DFT results

crystal & space group & theory & atomic volume [A^3/atom] \\
\hline
Cu5Al3F24 & C2/m & r2SCAN+U & 14.8 \\
Na2Ti3F8 & C2/m & r2SCAN+U & 14.3 \\